| Compound | Symmetry | Case | experimental value | Theory | Calculated band gap [eV] |
|---|---|---|---|---|---|
| ordered Ga$_{0.25}$Al$_{0.75}$P | Pmm2 | under biaxial strain of +1.5% in the (100) plane, other dimensions fixed | - | hybrid DFT (HSE06) | 2.27 |
| rock salt indium(III) phosphide | - | - | InP (zincblende, F-43m): band gap 1.34 eV (298 K, direct) | HSE03 | 0.00 |